Computed values

crystal & symmetry & system & theory & remark & result \\
\hline
Mo2RuCuAl8 & Pmm2, #25 & +2% equibiaxial strain in (001), other strain components zero & PET-OMAD-S (machine-learned potential) & - & energy relative to the unstrained cell 13.00 meV/atom; mean in-plane stress, positive in tension 5.698 GPa \\
IrIn2 & Fddd, #70 & (010)-plane biaxial strain: -0.8% & SevenNet-0 (machine-learned potential) & - & energy relative to the unstrained cell 0.416 meV/atom; mean in-plane stress, positive in tension -0.390 GPa \\
Na4SnO4 & P-1, #2 & uniaxial [001] strain of -4.5% & PET-MAD-S 1.6 (machine-learned potential) & - & energy relative to the unstrained cell 4.921 meV/atom; uniaxial stress, positive in tension -2.287 GPa \\
cubic KTaO3 & - & (111)-plane biaxial strain: +0.8% & GGA-PBEsol & - & energy relative to the unstrained cell 1.807 meV/atom; mean in-plane stress, positive in tension 2.845 GPa \\
rutile VO2 & P4_2/mnm, #136 & shear strain of +1.5% between the [001] and [110] directions & CHGNet 0.3.0 (machine-learned potential) & doubtful: it relaxed to a cell whose proportions differ from the given one's by over 8% & energy relative to the unstrained cell 0.396 meV/atom; shear stress 0.864 GPa \\
ordered Cd0.5Zn0.5F2 & Cmmm, #65 & -3% strain along the [100] axis, no transverse cell relaxation & PET-OMAD-S+D3(BJ) (machine-learned potential) & - & energy relative to the unstrained cell 7.200 meV/atom; uniaxial stress, positive in tension -6.016 GPa \\
Mo4SSe4Te3 & P3m1 & +3% biaxial strain in the (0001) plane, other dimensions held & PET-OMat-S+D3(BJ) (machine-learned potential) & - & energy relative to the unstrained cell 22.95 meV/atom; mean in-plane stress, positive in tension 5.492 GPa \\
La3NbO7 & Cmcm & +2.4% uniaxial strain along [100] & PET-MAD-S 1.6 (machine-learned potential) & - & energy relative to the unstrained cell 4.275 meV/atom; uniaxial stress, positive in tension 3.979 GPa \\
Ta2Nb4AsP5 & Imm2, #44 & uniaxial [001] strain of +2% & r2SCAN meta-GGA & - & energy relative to the unstrained cell 4.147 meV/atom; uniaxial stress, positive in tension 4.294 GPa \\
LaRh3Ga2 & P6/mmm, #191 & (0001)-plane biaxial strain: +2% & GGA-PBEsol & doubtful & energy relative to the unstrained cell 7.810 meV/atom \\
InAlO3 & R32, #155 & -2.25% equibiaxial strain in (11-20), other strain components zero & GGA-PBE & - & energy relative to the unstrained cell 15.87 meV/atom; mean in-plane stress, positive in tension -10.46 GPa \\
CdSSe4 & Pmn21 & +1.6% uniaxial strain along [100], other dimensions held & MACE-MPA-0+D3(BJ) (machine-learned potential) & - & energy relative to the unstrained cell 1.242 meV/atom; uniaxial stress, positive in tension 0.784 GPa \\
In2GaAs3 & I-4m2, #119 & -2.4% equibiaxial strain in (001), other strain components zero & PET-OMat-S (machine-learned potential) & - & energy relative to the unstrained cell 12.07 meV/atom; mean in-plane stress, positive in tension -3.064 GPa \\
WTeMo2O12 & P4 & -2.25% biaxial strain in the (100) plane, other dimensions held & r2SCAN meta-GGA & - & energy relative to the unstrained cell 15.04 meV/atom; mean in-plane stress, positive in tension -8.737 GPa \\
PdTe2 & P-3m1 & -2% biaxial strain in the (0001) plane & GGA-PBE & doubtful & energy relative to the unstrained cell 7.427 meV/atom \\
Mg2ZnO3 & P-6m2, #187 & (0001)-plane biaxial strain: -1% & PET-OMAD-S (machine-learned potential) & - & energy relative to the unstrained cell 1.824 meV/atom; mean in-plane stress, positive in tension -2.651 GPa \\